First-principles data

Q: What does r²SCAN give for rhombohedral B2Ba2CaO6 in R-3m, rhombohedral?
A: The ΔHf is -3.10 eV atom⁻¹.

Q: What does r²SCAN give for tetragonal Fe-Zn compound FeZn in P4/mmm, tetragonal?
A: The volume is 12.5 Å³ per atom.